Simulation summary

rev-vdW-DF2//r2SCAN+rVV10 predicts that the reaction O-[C5H13O2Si]* + MoO2Cl2 → O-MoOCl2(O[C5H13O2Si])* at a full inhibitor layer of trimethoxy(propyl)silane (bound by Si(nPr)(OMe)3 + H* → SiC5H13O2* + CH4O; 2.8 per nm²) on a-SiO2 (4.1 OH/nm²) (1.45 nm² supercell) (remark: not checked against measurements; one patch of a glass that a learned potential made; the slab has a lower form) has a transition-state energy referenced to the reactants at infinite separation of 0.94 eV, an E_a from the adsorbed state of 1.27 eV and a ΔE_rxn (separated reactants → adsorbed products) of -0.12 eV.